DFT results

Compound & Space group & Functional & Calculated minimum direct energy gap [eV] & Calculated E_gap with SO coupling [eV] \\
\hline
AsB₂P & No. 156 & HSE & 3.18 & 1.54 \\